crystal; space group; case; method; e²qQ/h for ¹¹B [MHz]; Voronoi atomic spin population ρ [electrons]; PAW-sphere s spin population of the atom [electrons]; p-orbital spin population in the atom's PAW sphere [electrons]
BN; F-43m; vacancy of N next to interstitial H, charge +1, spin 1/2, about C3v symmetry, nucleus: B with 4 N at 1.55 to 1.56 Å, 3.51 Å from the atom with the most spin, mean of 3 alike; HSE06 hybrid DFT; -0.08; 0.007; 0.001; 0.005